{"formula": "Au3Pd4Ti", "sg": "C2/m, #12", "case": "In_{Au} center (next to 4 Au and 8 Pd), site fraction 1/12", "xc": "hybrid DFT (HSE06)", "remark": "doubtful: it includes the strain energy of another functional's geometry", "substitution energy [eV]": -1.50}
{"formula": "MoTa3S6Se2", "sg": "Imm2, #44", "case": "Bi_{Ta} center (next to 4 S and 2 Se), site fraction 1/6", "xc": "optB88-vdW", "remark": "doubtful: it includes the strain energy of another functional's geometry", "substitution energy [eV]": 4.91}
{"formula": "ZrSc3Ge2C2", "sg": "P3m1, #156", "case": "Ti_{Sc} center (site 1 of 3), site fraction 1/12", "xc": "PET-OMAD-S (machine-learned potential)", "substitution energy [eV]": -0.43}
{"formula": "Al3Co2Nb", "sg": "P4/mmm, #123", "case": "Cd_{Al} center (8-fold site), site fraction 1/12", "xc": "DFT (LDA)", "remark": "doubtful: it includes the strain energy of another functional's geometry", "substitution energy [eV]": 2.34}
{"formula": "SrIrRh2Ga4", "sg": "R-3m", "case": "Ba substituting for Sr, 1 in 4", "xc": "r2SCAN+SOC", "substitution energy [eV]": 0.20}
{"formula": "Y8P3Te4Se", "sg": "R-3m, #166", "case": "La_{Y} center (next to 3 P and 3 Te), site fraction 1/16", "xc": "vdW-DF3-opt2", "remark": "doubtful: it includes the strain energy of another functional's geometry", "substitution energy [eV]": 0.01}
{"formula": "RhIr3", "sg": "P4/mmm, #123", "case": "Ni_{Ir} center (next to 12 Ir), site fraction 1/24", "xc": "hybrid DFT (HSE06)", "substitution energy [eV]": 0.48}
{"formula": "HfZr2TiSi8", "sg": "Amm2", "case": "Ta substituting for Zr, 1 in 8", "xc": "DFT (r2SCAN)", "substitution energy [eV]": 1.28}
{"formula": "RuCoAl2", "sg": "P4mm", "case": "Au substituting for Co (site 3 of 3), 1 in 12", "xc": "DFT (PBEsol)", "substitution energy [eV]": 0.31}
{"formula": "Mg3Ta6O11", "sg": "P-3m1", "case": "Br substituting for O (next to 4 Ta), 1 in 22", "xc": "DFT (PBEsol)", "substitution energy [eV]": 7.09}
{"formula": "Ge3Si", "sg": "P3m1, #156", "case": "As_{Si} center (site 1 of 4), site fraction 1/12", "xc": "DFT (PBEsol)", "substitution energy [eV]": 0.41}
{"formula": "AlIn4As5", "sg": "I-4, #82", "case": "Ga_{In} center, site fraction 1/16", "xc": "vdW-DF-cx", "remark": "doubtful: it includes the strain energy of another functional's geometry", "substitution energy [eV]": -0.16}